{"compound": "CdGeCl6", "system": "sheet", "method": "GGA-PBE", "lowest optical phonon at the zone centre (negative if imaginary) [cm⁻¹]": 49.15}
{"compound": "ordered HgSe₀.₅Te₀.₅", "space_group": "P-4m2", "system": "+3.6% shear strain between [110] and [001]", "method": "PET-OMat-S+D3(BJ) (machine-learned potential)", "lowest optical phonon at the zone centre (negative if imaginary) [cm⁻¹]": 11.90}
{"compound": "NbAs", "space_group": "I4₁md", "method": "PET-MAD-S 1.6 (machine-learned potential)", "lowest optical phonon at the zone centre (negative if imaginary) [cm⁻¹]": 146.7}
{"compound": "Ta₄Co₆RuCu", "space_group": "Cm", "method": "PET-OMat-S (machine-learned potential)", "lowest optical phonon at the zone centre (negative if imaginary) [cm⁻¹]": -60.01}
{"compound": "Ta₂O₅", "space_group": "Pmmn", "method": "GGA-PBE", "lowest optical phonon at the zone centre (negative if imaginary) [cm⁻¹]": 24.54, "mean electronic relative permittivity": 5.250, "long-wavelength refractive index (mean over directions)": 2.291, "measured": "Ta2O5 (phase not stated): electronic permittivity = 4.84 (from refractive index squared), refractive index = 2.28 (at 400 nm)"}
{"compound": "InGa₂N₃", "space_group": "I-4m2", "system": "+1% biaxial strain in the (001) plane", "method": "GFN1-xTB (tight binding)", "lowest optical phonon at the zone centre (negative if imaginary) [cm⁻¹]": 89.21}
{"compound": "Ru4SiGe", "space_group": "P-6m2", "method": "PET-OMat-S (machine-learned potential)", "lowest optical phonon at the zone centre (negative if imaginary) [cm⁻¹]": -128.8}
{"compound": "gamma TiAl", "system": "+2% uniaxial strain along [100], other dimensions held", "method": "MACE-MPA-0 (machine-learned potential)", "lowest optical phonon at the zone centre (negative if imaginary) [cm⁻¹]": 220.6}